{"formula": "hydrogen at the symmetric [001] tilt boundary Σ13 (510) of bcc tungsten", "case": "interstitial solute, areal density 1.3 nm⁻²", "xc": "PBEsol + Landauer transport", "remark": "the same calculation in r2SCAN missed its lab check on pure metals' clean boundaries; may not be converged", "increase in resistance-area product over the clean boundary [fΩ m²]": -0.045, "areal resistance [fΩ m²]": 0.709, "mean probability of electron backscattering at the interface [%]": 40.5, "area-normalized Landauer conductance [×10¹⁵ S/m²]": 0.5717}
{"formula": "Si–Si cleavage step in silicon wet etching by aqueous HF2⁻ with NH4⁺ (cluster model SiH2(OH)-SiH3)", "case": "3 additional explicit solvent waters, etchant standard state 1 mol/L, etchant pieces together from the start, second alternative route, associative", "xc": "ωB97M-V/SMD//B3LYP-D4", "remark": "this method missed its lab check", "free energy of activation ΔG_act (25 °C, max. rise from reactants or any prior minimum) [kJ/mol]": 77.0}
{"formula": "amorphous Ga2O3", "case": "O atom (bonded to 3 Ga; 3.26 Å from the defect) at an O vacancy with one H 2.6 Å away (charge -1; as H on metal; the missing O was bonded to 4 Ga; the metals nearest to the vacant site are Ga at 1.5 Å, Ga at 1.8 Å, Ga at 2.3 Å, Ga at 2.3 Å and Ga at 3.3 Å)", "xc": "r2SCAN", "remark": "such values missed their lab check; a learned potential made the glass; metals trap two of the electrons", "¹⁷O quadrupole coupling C_Q (eQV_zz/h) [MHz]": 5.53, "asymmetry parameter of the nuclear quadrupole interaction": 0.60}
{"formula": "a-InGaO (In:Ga = 1:2)", "case": "O atom (bonded to 3 Ga; 3.95 Å from the defect) at interstitial H (charge -1; as H on metal; nearest metals Ga at 1.6 Å, In at 2.5 Å, Ga at 2.7 Å, Ga at 2.8 Å and In at 3.5 Å)", "xc": "r2SCAN", "remark": "such values missed their lab check; a learned potential made the glass; usually not the lowest form at this charge; includes a lasting rearrangement of the glass", "¹⁷O quadrupole coupling C_Q (eQV_zz/h) [MHz]": 4.16, "asymmetry parameter of the nuclear quadrupole interaction": 0.78}
{"formula": "fluorinated α-Al2O3(0001), with 15.3 F per nm²", "case": "reaction Al* + 3 F* + 3 NH3(g) → Al vacancy + Al(NH2)3(g) + 3 HF(g) at a top Al atom (originally bonded to 3 O and 3 F), 1.37 nm² cell", "xc": "rev-vdW-DF2//r2SCAN+rVV10", "remark": "r2SCAN+rVV10 missed its lab check on which materials etch", "energy of the overall reaction per atom removed [eV]": 6.96}
{"formula": "fluorinated (001)-oriented m-HfO2 slab with 7.6 bridge-bonded F atoms per nm²", "case": "surface Hf atom (bonded to 4 O and 2 F, and to S of the adsorbate; 1.0 Å below the adsorbate-free surface's top heavy atom) beside intact adsorbed H2S, surface coverage 0.95 nm⁻²", "xc": "HSE06 ΔSCF on r2SCAN+rVV10 geometries", "remark": "its lab check passed, but had no case like this; one of several forms of this termination; the surface is metastable, as it has a lower form; its calibration, in a metal, may not carry over; less sure for a transition metal in a compound", "Hf 4f7/2 core ionization energy (relative to the vacuum level of the surface with no adsorbate, calibrated using one experimental peak) [eV]": 22.64}
{"formula": "polar orthorhombic (Pca21) HfO2 with Tb on 6.25% of the cation sites and compensating vacancies on 1.56% of the O sites", "case": "zero external stress, random alloy modelled by one Hf30Tb2O63 SQS", "xc": "HSE06", "remark": "not checked against measurements", "⟨ε∞⟩": 4.37}
{"formula": "gaseous LuMe3", "case": "name: trimethyllutetium", "xc": "binary-encounter-Bethe (BEB) theory on G0W0 levels//ωB97X-D3(BJ)", "remark": "not checked against measurements", "k_ion (Maxwellian electrons, kBT = 2 eV) [m³/s]": 6.5e-16, "k_ion (Maxwellian electrons, kBT = 3 eV) [m³/s]": 4.5e-15, "k_ion (Maxwellian electrons, kBT = 5 eV) [m³/s]": 2.6e-14, "k_ion (Maxwellian electrons, kBT = 10 eV) [m³/s]": 1.2e-13}
{"formula": "HfF4(100) with an extra HfF4 formula unit", "case": "reaction Hf* + 4 F* + 4 HBr(g) → HfBr4(g) + 4 HF(g) at the added Hf atom (originally bonded to 6 F), 1.52 nm² surface cell", "xc": "ωB97M-V//r2SCAN+rVV10", "remark": "r2SCAN+rVV10 missed its lab check on which materials etch", "energy of the overall reaction per atom removed [eV]": 2.93}
{"formula": "amorphous In-Zn oxide (In:Zn = 1:5)", "case": "O atom (neighbours Zn at 1.95 Å (which has 4 O), Zn at 1.96 Å (4 O), Zn at 1.96 Å (4 O), Zn at 2.01 Å (4 O)), defect-free, quenched sample 4, 1 eV broadening, energy scale calibrated to ZnO's measured peak", "xc": "r2SCAN with a full core hole", "remark": "such values missed their lab check; a learned potential made the glass", "O K-edge absorption onset at a cross section of 0.25 Mb [eV]": 532.21, "centroid energy of the O K-edge absorption spectrum between 528 and 548 eV [eV]": 538.62, "O K-edge XAS peak position (1st of 3 peaks) [eV]": 535.3, "hν at the 2nd of 3 O K-edge absorption maxima [eV]": 543.0, "hν at O K-edge XAS peak 3 of 3 [eV]": 546.5}
{"formula": "aniline adsorbed on α-cristobalite SiO2(101) with 4.9 NH2 per nm²", "case": "molecular adsorption, coverage 0.61 nm⁻²", "xc": "HSE06-D3//r2SCAN+rVV10", "remark": "not checked against measurements; the surface is metastable, as it has a lower form", "energy of adsorption, negative when adsorption is favorable [eV]": -0.78}
{"formula": "alpha-GaN", "case": "(F_N–Mn_Ga) defect complex, charge +1, spin 5/2, about Cs symmetry, nucleus: Ga with 4 N at 1.92 to 1.96 Å, 3.08 Å from the atom with the most spin, mean of 2 alike", "xc": "DD-PBE0 on HSE06 geometries", "remark": "the sign means little, as η is near 1", "⁶⁹Ga nuclear quadrupole coupling eQV_zz/h [MHz]": -5.67}
{"formula": "non-crystalline In–Ga–Zn oxide with [In]:[Ga]:[Zn] = 10:1:1", "case": "In atom (bonded to 5 O; 3.89 Å from the defect) at interstitial H (charge -1; as H on metal; nearest metals Zn at 1.9 Å, Ga at 2.0 Å, In at 2.1 Å, In at 3.1 Å and In at 3.1 Å)", "xc": "r2SCAN", "remark": "not checked against measurements; a learned potential made the glass; usually not the lowest form at this charge; without the cell's charged background, about 0.2 eV higher per unit of positive charge; with the core hole its sign may differ", "In 1s binding energy shift in the initial-state approximation, relative to the In mean in the pristine film [eV]": -0.17, "initial-state In 1s core-level shift (CLS) from the same atom's binding energy in the pristine structure [eV]": -0.10}
{"formula": "polar orthorhombic (Pca21) Hf0.5Zr0.5O2 with Mg on 6.25% of the cation sites and compensating vacancies on 3.12% of the O sites", "case": "(111)-oriented film at 0% biaxial strain, single Hf15Zr15Mg2O62 special quasirandom structure, lowest unconstrained polarization-switching path found for 32 formula units", "xc": "LDA", "remark": "not checked against measurements", "ferroelectric switching barrier [meV per formula unit]": 20.7}
{"formula": "a-InGaO (In:Ga = 2:1)", "case": "O atom (neighbours In at 2.09 Å (which has 6 O), In at 2.17 Å (6 O), In at 2.22 Å (6 O)), no defects, quench #8, broadening = 1 eV, energy calibrated to expt. ZnO peak", "xc": "r2SCAN with a full core hole", "remark": "not checked against measurements; a learned potential made the glass", "O K-edge absorption cross section at the 1st of 3 peaks [Mb]": 0.98, "peak absorption cross section at the oxygen K edge (2nd peak out of 3) [Mb]": 0.74, "O K-edge absorption cross section at the 3rd of 3 peaks [Mb]": 0.38}
{"formula": "gaseous TiCl4(CO)", "case": "name: carbonyltetrachlorotitanium", "xc": "binary-encounter-Bethe (BEB) theory on G0W0 levels//ωB97X-D3(BJ)", "remark": "not checked against measurements", "total electron-impact ionization cross section at 12 eV [Å²]": 0.101, "total electron-impact ionization cross section at 15 eV [Å²]": 2.35, "total electron-impact ionization cross section at 20 eV [Å²]": 6.98, "total electron-impact ionization cross section at 30 eV [Å²]": 13.3, "total electron-impact ionization cross section at 50 eV [Å²]": 18.4, "total electron-impact ionization cross section at 70 eV [Å²]": 19.5}